Computed values

We ran r2SCAN with semicore states on a Ga atom (bonded to 4 O at 1.77 to 1.88 Å) in low-density non-crystalline InGaZnO4 (mass density 5.53 g/cm³) (sample 7, generated by quenching, no defect introduced) (remark: such values missed their lab check; a learned potential made the glass) and found that its ⁷¹Ga quadrupole coupling constant (C_Q) is -26.6 MHz.